First-principles data

We ran r2SCAN on Rb2NaMoCl6 [P-6m2] and found that its theoretical energy gap is 2.42 eV.

Experimentally, Cs2O (R-3m) has a band gap of 2.0 eV (approximate). When Cs2O (cesium oxide) [Fd-3m, no. 227] is calculated with PBE, the theoretical energy gap is 0.70 eV.